First-principles data

Q: What does WC give for rock-salt NaBr (-1.5% biaxial strain in the (110) plane, other dimensions held)?
A: The hole mass (harmonic mean over directions) is 1.031 m_e.

Q: What does r²SCAN+D3(BJ) give for Mo2RuCu (P4mm)?
A: The calculated band gap is 0.0 eV.